Computed values

According to r²SCAN, an ordered substitutional alloy with C occupying 1/8 of the Ga sites in GaAs in F-43m (F-43m Ga7CAs8 cell, zero net charge, (111)[11-2] shear deformation with all other strains free to relax) has a ΔV/V_0 at shear strain γ = 1.4% of 0.0 %, a ΔV/V_0 at shear strain γ = 3.5% of 0.0 %, a ΔV/V_0 at shear strain γ = 7% of -0.1 %, a ΔV/V_0 at shear strain γ = 10.5% of -0.3 %, a ΔV/V_0 at shear strain γ = 14% of -0.5 % and a ΔV/V_0 at shear strain γ = 17.5% of -0.9 %.
According to ωB97M-V//r²SCAN+rVV10, the etch step (*Ge)(*Si)(*SiH)SiF + HF(g) + H2O(g) → (*Si)(*SiH)SiF2 + *GeH + H2O(g) (HF breaking the Si-Ge back bond, with H2O as the proton's relay; Ge in place of one of the site's Si neighbours) on Si(100)-(2×1), with one H on each dimer atom (1.18 nm² cell) (remark: not checked against measurements) has a ΔE_co-ads of the two molecules prior to reaction (negative means binding) of -0.86 eV, an energy change of reaction, separated reactants to products after desorption of -0.70 eV, a ΔE_rxn (separated reactants → adsorbed products, before desorption) of -1.08 eV and a ΔE_des of the gaseous product of 0.38 eV.
At the LAK level, hexagonal LaGaBi2 in P6/mmm (crystal structure from r2SCAN) (remark: without dispersion, so weakly bound layers or chains may lie too far apart) shows a ballistic-limit conductance per cross-sectional area, current crossing the (0001) plane of 0.338 ×10¹⁵ S/m², a ballistic-limit conductance per cross-sectional area, current crossing the (10-10) plane of 0.174 ×10¹⁵ S/m², a ballistic-limit conductance per cross-sectional area, current crossing the (11-20) plane of 0.172 ×10¹⁵ S/m² and a ballistic-limit conductance per cross-sectional area, current crossing the (10-11) plane of 0.321 ×10¹⁵ S/m².
According to rev-vdW-DF2, HBr adsorbed on θ-TaN(0001), with a full layer of NH in the places of the next N (coverage 1.12 per nm², intact) (remark: not checked against measurements; an idealized termination; at best metastable, as a reacted form is lower in r2SCAN+rVV10) has an adsorption energy (negative if bound) of -0.35 eV.